{"compound": "AlSn₃Ti₂", "space_group": "Amm2, #38", "method": "r2SCAN meta-GGA", "L* value": 77, "a*": 0.00, "b* coordinate in CIELAB colour space": 0.00, "C*_ab": 0.00}
{"compound": "Be₅PdRh₄", "space_group": "P4/mmm, #123", "method": "r2SCAN meta-GGA", "density of states at the Fermi level [per eV per atom]": 0.41}
{"compound": "Pr(HF)(BF4)2F", "space_group": "P21/m", "method": "r2SCAN meta-GGA", "stiffness coefficient c46 [GPa]": 9.9}
{"compound": "Sc6CoSb2", "space_group": "P-62m", "method": "r2SCAN meta-GGA", "ΔH_f [eV atom⁻¹]": -0.7}
{"compound": "CuMoP₂", "space_group": "P6₃/mmc, #194", "method": "r2SCAN meta-GGA", "Mo 4d electron count per atom (filled states)": 5.4, "band center ε_4d − E_F of occupied Mo states [eV]": -3.48, "Cu 3d electron count per atom (filled states)": 9.6, "band center ε_3d − E_F of occupied Cu states [eV]": -3.95, "P 3p electron count per atom (filled states)": 3.6, "band center ε_3p − E_F of occupied P states [eV]": -4.46}
{"compound": "Na₂O₈P₂Ti", "space_group": "P-3, #147", "method": "r2SCAN shifted to the HSE06 gap", "refractive index at 589 nm (E ⊥ c)": 1.75, "refractive index n in the crystallographic c direction at λ = 589 nm": 1.74}
{"compound": "In2ZrF6", "space_group": "P-3m1", "method": "r2SCAN+rVV10", "average QTAIM atomic volume of In [Å^3]": 30.0, "average QTAIM atomic volume of Zr [Å^3]": 9.9, "average QTAIM atomic volume of F [Å^3]": 17.1}
{"compound": "CsCdInAs2", "space_group": "C2/m", "method": "HSE06 hybrid DFT", "theoretical min. direct gap [eV]": 0.91, "theoretical band gap including spin-orbit coupling [eV]": 0.84}
{"compound": "B₃CsGeO₇", "space_group": "Pna2₁, #33", "method": "r2SCAN meta-GGA", "m*_DOS (electrons) [mₑ]": 0.58, "effective density of states at the conduction band edge at 300 K [cm^-3]": 1.1e+19, "energy distance from the lowest conduction band to the next [eV]": 0.82, "effective mass of holes [mₑ]": 9.0, "hole density-of-states effective mass [mₑ]": 6.3, "effective density of states at the valence band edge at 300 K [cm^-3]": 4e+20}
{"compound": "Mg3Au", "space_group": "P-3c1", "method": "r2SCAN meta-GGA", "real permittivity ε′ at 633 nm": -15, "imaginary relative permittivity (2nk) at 633 nm": 23}
{"compound": "Pt", "space_group": "P63/mmc", "method": "r2SCAN meta-GGA", "reflectivity for light of wavelength 450 nm [%]": 69, "reflectivity for light of wavelength 550 nm [%]": 75, "reflectivity for light of wavelength 633 nm [%]": 79, "reflectivity for light of wavelength 650 nm [%]": 79}
{"compound": "Al₈La₃Pt₃", "space_group": "C2/m, #12", "method": "r2SCAN meta-GGA", "mean Bader charge on lanthanum atoms [e]": 1.32, "mean Bader charge on platinum atoms [e]": -3.32, "mean Bader charge on aluminum atoms [e]": 0.75}